Bi on Si's site next to interstitial Si in diamond cubic Si in Fd-3m (charge 0, spin 1/2, about Cs symmetry, nucleus: Si with 4 Si at 2.35 to 2.43 Å, 3.24 Å from the atom with the most spin, mean of 2 alike) was studied in r²SCAN on HSE06 geometries (remark: the isotropic part lacks core polarization), where its isotropic ²⁹Si hyperfine coupling a equals -83.3 MHz and its axial ²⁹Si hyperfine coupling b (A∥ = a + 2b) equals -1.61 MHz.
Within RPBE//rev-vdW-DF2, the reaction Ru(acac)3(g) + 27/10 SiH4(g) → Ru(s) + 27/10 SiH3OC(CH3)(CHC(CH3)(O))(g) + 3/10 CO2(g) + 6/5 CH4(g) (acac: acetylacetonate) (remark: this method missed its lab check, putting depositions too far uphill) is found to have an electronic reaction energy of -2.61 eV, a reaction free energy with each gas at 1 bar (200 °C) of -3.03 eV, a reaction free energy with each gas at 1 bar (300 °C) of -3.16 eV and a reaction free energy with each gas at 1 bar (400 °C) of -3.29 eV.
A Sc–Si defect pair (ScHf–SiHf) in monoclinic HfO2 in P2_1/c (charge -2, C1 symmetry, local vibrational mode: the highest of 2, mainly a stretch of O-Si) was studied in DFT-r2SCAN (remark: its lab check passed, but had no case like this), where its isotope shift of the harmonic wavenumber (³⁰Si in place of ²⁸Si at the defect's Si) equals -4.8 cm-1 and its isotope shift of the harmonic wavenumber (¹⁸O in place of ¹⁶O at an O 1.65 Å from the defect's Si) equals -35.6 cm-1.
Within harmonic transition-state theory on rev-vdW-DF2, HCOOH(ads) → HCOO(ads) + H(ads) on Ir(211) with 1.6 nm⁻² of preadsorbed hexafluoroacetylacetonate (1.82 nm² cell, hfac: hexafluoroacetylacetonate) (remark: this method missed its lab check on clean surfaces' barriers; any barrier to entering the layer is left out) is found to have a log10 of the reaction probability per collision from the gas (300 °C, if the layer doesn't block it) of 0.0.